DFT results

Ge segregant at the N-terminated Cu(111)/WC-type TaN(0001) coincidence interface (most open Cu site substituted (one solute per 0.66 nm²), 4:3 commensurate cells, misorientation 30°, TaN strains -0.6% and -0.6%) was studied in r2SCAN (remark: not checked against measurements; an idealized interface, with no sites tried inside the TaN), where its impurity segregation energy with respect to the substitutional position in bulk Cu (negative = attractive) equals 0.11 eV.